DFT results

## ZrF4(100) in the β phase, reaction Zr(acac)2* + 2 F* → Zr vacancy + ZrF2(acac)2(g) at a top Zr atom (originally bonded to 6 F), 1.54 nm^2 surface supercell
RPBE//r2SCAN+rVV10 results
remark: not checked against measurements; crowded by its periodic images
desorption energy of the etch product: -0.30 eV